DFT results

According to HSE06, a Si vacancy near the interface of SiO2 on 4H-SiC(11-20) (2.3 Å into the 4H-SiC from interface 1) (remark: one site in one model; the defect moves or rebonds away from this site; a broken-symmetry spin state; this method missed its lab check) has a Fermi level above the 4H-SiC VBM at which charge states +1 and 0 have equal formation energy of 1.86 eV and a Fermi level above the 4H-SiC VBM at which charge states 0 and -1 have equal formation energy of 2.46 eV.